Computed values

Crystal	Space group	Functional	Volume [Å³ per atom]
intermetallic RhAgCu6	Pmm2, no. 25	r2SCAN meta-GGA	12.6